First-principles data

LDA gives Ag2B2TeS2Se (C2, no. 5) (remark: doubtful: the cell and its end members may not have kept one structure) an energy of mixing from Ag2B2S3Se and Ag2B2Te3Se in the C2 structure of -2.618 meV/atom.